## orthorhombic IrRh₂V (space group Ama2, orthorhombic)
DFT-r2SCAN results
density: 13.77 g/cm³
mean distance to the nearest neighbour: 2.650 Å
lattice constant a: 4.298 Å
lattice constant b: 9.326 Å
lattice constant c: 5.402 Å
mean distance from the Ir site to its 12 nearest neighbours: 2.676 Å

## WF3 (space group C2/m), +0.8% biaxial strain in the (001) plane
TM results
calculated band gap: 0.57 eV

## cubic OTe₃Zn₄ (space group P4̄3m, cubic), +3% equibiaxial strain in (001), other strain components zero
PET-OMAD-S (machine-learned potential) results
remark: without LO-TO splitting
top optical phonon: 303 cm⁻¹

## tetragonal InSc₂Zr (space group P4/mmm, tetragonal)
DFT-PBEsol results
remark: without LO-TO splitting
top optical phonon: 213 cm⁻¹

## rhombohedral Al₂Bi₃Ga₃P₂ (space group R3m, rhombohedral)
MACE-MPA-0 (machine-learned potential) results
remark: without LO-TO splitting
top optical phonon: 341 cm⁻¹

## monoclinic CGa₃N₃Sn (space group Pm, monoclinic)
AM05 results
remark: doubtful: the k-mesh, or the interpolation on it, may be too coarse
mean electronic relative permittivity: 7.180

## MgZn2S2Se (space group I-4m2)
DFT-PBEsol results
lowest optical phonon at the zone centre (negative if imaginary): 66.82 cm⁻¹
mean lattice thermal conductivity at 300 K: 12.25 W/(m K)
lattice thermal conductivity across the c axis at 300 K: 13.62 W/(m K)
mean lattice thermal conductivity at 300 K with a single isotope of each element: 12.64 W/(m K)

## rhombohedral NiSi₄Ti (space group R3̄m, rhombohedral), +0.75% uniaxial deformation along [112̄0]
PET-OMat-S (machine-learned potential) results
lowest optical phonon at the zone centre (negative if imaginary): 154.9 cm⁻¹